Crystal	Symmetry	System	Theory	Remark	Result
clean (010)-oriented NiSi surface (Pnma convention, b shorter than a and c)	-	Ru atom (in C10H10Ru; bonded to H and 9 C, and to Si of the surface) of reacted RuCp2 (rearranged), coverage = 0.89/nm2	RPBE ΔSCF on r2SCAN+rVV10 geometries	its lab check passed, but had no case like this; the thin slab distorts; the surface is metastable, as it has a lower form; its calibration, in a metal, may not carry over; other products may be lower; less sure for a transition metal in a compound	core-level Ru 3d5/2 binding energy (from the Fermi level, calibrated to one measured line) 280.97 eV
antipolar o-ZrO2 (Pbca) with 3.12% Sr cation substitution compensated by 1.56% vacancies on the O sublattice	-	epitaxially strained to the (111) plane of the polar phase at +1% biaxial strain, in its own lowest-energy orientation, single Zr31SrO63 SQS	r2SCAN+rVV10	not checked against measurements	shortest edge of the pseudocubic cell 5.076 Å; middle edge of the pseudocubic cell 5.129 Å; longest edge of the pseudocubic cell 5.299 Å
β-Si3N4	#176	(Vac_N + Si_N) complex, charge -1, spin 1/2, on the N site with 3 Si at a mean 1.74 Å and the N site with 3 Si at a mean 1.74 Å, about C1 symmetry, nucleus: N with 3 Si at 1.71 to 1.77 Å, 4.65 Å from the atom with the most spin	DFT-HSE06	this charge is never the stable one	net p spin on the atom (in its PAW sphere) 0.024 electrons
Ru(Me-amd)2(CO) adsorbed on Ru(10-15)	-	Me-amd: N,N'-dimethylacetamidinate	rev-vdW-DF2	this method missed its lab check; some starts fell apart, so it may be short-lived	formation energy (against Ru(s), CH4(g), NH3(g), H2O(g) and H2(g)) 5.83 eV
a-Al2O3 on a-In3GaZn2O8	-	Al atom (bonded to 4 O at 1.77 to 1.91 Å and 1 N at 1.99 Å; bonded to the added N; 5.1 Å into the amorphous Al2O3 from the interface) at an O vacancy with added N (charge -1; 5.3 Å into the amorphous Al2O3 from the interface) in a stack	PBEsol ΔSCF on HSE06 geometries	atoms' shifts narrowly missed their lab check; one small model of the interface; the frozen core made Al's shifts 12% off in test molecules	core-level Al 2p binding-energy shift (relative to the same atom without the defect) -0.88 eV; initial-state part of the Al 2p shift (relative to the same atom without the defect) -0.77 eV; final-state (screening) part of the Al 2p shift (relative to the same atom without the defect) -0.11 eV
Hf	P63/mmc	dissolved Cu	DFT-r2SCAN	this method missed its lab check; this route is in doubt	equilibrium activation energy of diffusion as an interstitial, from its most stable site 1.94 eV
gas-phase I-loss channel [GeFI]⁺ → [GeF]⁺ + I	-	-	ωB97M-V//ωB97X-D3(BJ)	not checked against measurements	dissociation energy at 0 K 0.93 eV
a-Al2O3 (7.2 F/nm²)	-	Cl atom (bonded to Ta, and to Al of the surface; Cl-Ta 2.62 Å, Cl-surface Al 2.19 Å) of intact adsorbed TaCl5, coverage = 0.90/nm2	r2SCAN ΔSCF on r2SCAN+rVV10 geometries	its lab check passed, but had no case like this; one small patch, and a learned potential made the glass; the surface is metastable, as it has a lower form; a bond of the surface opens	core-level Cl 2p3/2 binding energy (from the vacuum level of the adsorbate-free surface, calibrated to one measured line) 206.06 eV